Simulation summary

tetragonal BaTiO3 in P4mm (ε_biax = +2.4% in the (110) plane) was studied in PBE (remark: doubtful), where its harmonic average of the effective mass of holes over crystal directions equals 1.346 m_e.

ScAl3O6 in Cm was studied in mBJ, where its harmonic average of the effective mass of holes over crystal directions equals 5.046 m_e.

Within PBE, ZrTi3O8 in Immm is found to have a harmonic average of the effective mass of holes over crystal directions of 2.304 m_e.

Within PBE, Ag2Cu2OS in Cmm2 (uniaxially strained by -3% along [100], zero transverse strain) is found to have a harmonic average of the effective mass of holes over crystal directions of 0.327 m_e, a strain energy per atom of 3.954 meV atom⁻¹ and a σ_uniaxial (tensile > 0) of -2.072 GPa.

Within PBEsol, Pb2HfTiO6 in P4/mmm is found to have a harmonic average of the effective mass of holes over crystal directions of 0.426 m_e.

Within PBEsol, a sheet of Sn2Ge2P2IBr (+1.5% biaxial strain in its plane) (remark: doubtful) is found to have a harmonic average of the effective mass of holes over crystal directions of 1.661 m_e.

Within PBEsol, Ta2O5 in Cmmm (-0.8% biaxial strain in the (001) plane) is found to have a harmonic average of the effective mass of holes over crystal directions of 2.005 m_e.

Within PBE, ScInN2 in Cm is found to have a harmonic average of the effective mass of holes over crystal directions of 0.671 m_e.